Simulation summary

Formula	Symmetry	Case	Theory	Remark	Result
Sc2AgAl2	C2/m	-	r2SCAN	-	dNN(Ag–Al) 2.58 Å; dNN(Sc–Al) 2.89 Å
NbFe4Al3	P4/mmm	-	r2SCAN	-	imaginary part of the dielectric constant due to interband transitions at 3 eV 19; imaginary part of the dielectric constant due to interband transitions at 5 eV 10
C10H10Cl6CoN2	P-1	-	HSE06	-	computed energy gap 3.44 eV
V2Ni3Ga	Cmmm	-	r2SCAN	-	stiffness matrix element C44 119 GPa; stiffness matrix element C55 117 GPa; stiffness matrix element C66 131 GPa
PdAsSe4	P2/m	-	r2SCAN+rVV10	-	cell volume per atom 22.0 Å3/atom
LaVSe3	Pnma	-	r2SCAN	-	spin splitting between the valence band edges 0.12 eV; onset of opposite-spin states above the bottom of the conduction band 0.29 eV
HoMnO3 (holmium manganite)	Pnma	-	r2SCAN+U	-	mean Bader basin volume V_Bader of Ho 12.5 Å^3; mean Bader basin volume V_Bader of Mn 7.7 Å^3; mean Bader basin volume V_Bader of O 12.0 Å^3
LaAu11Ga	C2/m	-	r2SCAN	-	N(EF) 0.29 per eV per atom
Zn2InTaN4	Pmn21	-	r2SCAN	-	mean Bader basin volume V_Bader of Zn 10.9 Å^3; mean Bader basin volume V_Bader of In 14.6 Å^3; mean Bader basin volume V_Bader of Ta 11.8 Å^3; mean Bader basin volume V_Bader of N 14.4 Å^3
GdFeON	Pca21	-	r2SCAN	-	electric field gradient Vzz at O 1.23 ×10²¹ V/m²; η of the EFG at O 0.40; magnitude of the O quadrupole coupling constant 0.764 MHz; highest O NQR frequency 0.222 MHz; electric field gradient Vzz at N -0.93 ×10²¹ V/m²; η of the EFG at N 0.50
TbOI	P4/nmm	-	HSE06	4f levels left out	computed minimum direct energy gap 4.68 eV; computed band gap including spin-orbit coupling 4.16 eV; computed minimum vertical band gap in the presence of SOC 4.34 eV
K2ScCrO4	P2/m	-	HSE06	-	computed energy gap 4.61 eV
Li2ZrS3	C2/m	-	r2SCAN	-	computed energy gap 1.80 eV
Sr2TiTaO6	P4/mmm	-	r2SCAN+U	-	Ti-site μ_spin magnitude (incl. SOC) 0.45 Bohr magnetons
Ta5MnRu6	Immm	99Ru Mössbauer spectrum	r2SCAN	-	site-averaged isomer shift δIS (rel. to Ru metal) -0.07 mm/s
Y3NiIn3Ge2	P-62m	-	r2SCAN	metallic, and in good metals electrons carry most of the heat	K/G 1.77; speed of sound (longitudinal) 4.53 km s⁻¹; transverse wave speed cT 2.57 km s⁻¹; average elastic wave velocity vm 2.86 km s⁻¹; characteristic Debye temperature Θ 306 K; glass limit of κ_lat 0.69 W m⁻¹ K⁻¹